ZrTiSn2Se2 in No. 99 by PBEsol → electronic density of states near the Fermi level (within about 0.2 eV) 0.397 states/eV per atom, G_H 45.36 GPa, Young's modulus E in the Hill approximation 118.6 GPa, elastic tensor component C11 171.7 GPa, elastic tensor component C12 84.18 GPa, elastic tensor component C13 49.34 GPa
W3MoSe4Te4 in No. 8, ε_[100] = +2%, uniaxial by rev-vdW-DF2 → strain energy 0.942 meV per atom, σ (uniaxial, tension positive) 0.684 GPa
Ba4As2S in No. 227 by r2SCAN → K_0 28 GPa
In2NAs in No. 160, at the lattice parameters of In2NSb by PBEsol → electronic density of states near the Fermi level (within about 0.2 eV) 0.283 states/eV per atom
Sc4BiSe3 in No. 47, ε_[010] = +2.4%, uniaxial by WC → electronic density of states near the Fermi level (within about 0.2 eV) 0.597 states/eV per atom
Mg3CuO4 in No. 65 by MACE-MPA-0 (machine-learned potential) → volume 9.7 Å^3/atom
Sc4IrCoPd2 in R-3m by PBEsol → density ρ 8.160 g/cm³, mean distance to the closest neighbouring atom 2.745 Å, a-axis lattice constant 4.525 Å, cell parameter along the c axis 22.16 Å, mean bond length between the Pd site and its 8 nearest neighbours 2.771 Å
Mn5Pd in P-62m by r2SCAN → elastic tensor component C33 513.9 GPa, elastic tensor component C44 117.3 GPa, ν_H 0.363, polycrystalline longitudinal sound velocity 6.526 km/s, S-wave velocity of the polycrystalline material 3.026 km/s, Debye temperature from elastic wave velocities 454.6 K